{"compound": "Si4Ge3Sn", "space_group": "P3m1, trigonal", "system": "V_Si^{0} (next to 3 Ge and 1 Si), 32 atoms/cell", "method": "PBE", "electronic density of states near the Fermi level (within about 0.4 eV) [states/eV per atom]": 0.162}
{"compound": "InGaSSe", "system": "Pb substituting for In in a sheet, 1 in 9", "method": "HSE06", "remark": "doubtful", "CBM depth below vacuum [eV]": 4.57}